{"compound": "NaZnN", "space_group": "P4/nmm", "method": "r²SCAN", "ρ_calc [g/cm³]": 4.52, "decomposition energy (negative if stable) [meV atom⁻¹]": 62}
{"compound": "YNi₂B₂", "space_group": "I4/mmm", "method": "GGA-PBE", "formation energy from the elements [eV atom⁻¹]": -0.45}
{"compound": "NaCaSb", "space_group": "Pnma", "system": "temperature: 300", "method": "Boltzmann equation in PET-MAD (on a structure that the potential relaxed and DFT didn't)", "phonon MFP at 50% of cumulative κ_L at 300 K from the Boltzmann transport equation with an MLIP [nm]": 15.6}
{"compound": "K2Li3Sb", "space_group": "P3m1", "method": "r²SCAN", "calculated bandgap [eV]": 0.00}
{"compound": "TaAlB4", "space_group": "P6/mmm", "method": "r²SCAN", "transport spin polarization (negative if minority spins dominate) [%]": 0.0, "lowest intraband plasma frequency over all polarization directions [eV]": 4.29, "maximum directional plasma frequency ω_p,max [eV]": 5.20, "ρ_0λ [10⁻¹⁶ Ω m²]": 18.0, "resistivity times electron mean free path along the axis where the product is smallest [10⁻¹⁶ Ω m²]": 16.4, "product of bulk resistivity and mean free path along the least favourable axis [10⁻¹⁶ Ω m²]": 22.7}
{"compound": "BiSbTeS₂", "space_group": "R3m", "method": "HSE", "calculated direct gap E_g^dir [eV]": 1.13}
{"compound": "Si4OCl4", "space_group": "Pm", "method": "r2SCAN+D4", "magnetic moment [μB/atom]": 0.00}
{"compound": "ThRhBi", "space_group": "F-43m", "method": "HSE", "calculated direct gap E_g^dir [eV]": 1.08}